First-principles data

| formula | space group | system | functional | remark | formation energy relative to the most stable F site in the extreme Ni-rich limit, where a native defect has zero formation energy [eV] |
|---|---|---|---|---|---|
| Ni2Al3 | P-3m1 | off-center F on Al's site, the 1a Al site | r²SCAN | not checked against measurements; a lower pair with a displaced host atom isn't counted; only metastable, as the same atoms are lower as a pair | 2.89 |